Computed values

HoTi31C31H (space group Cm); r²SCAN; mean atomic volume: 10 A^3/atom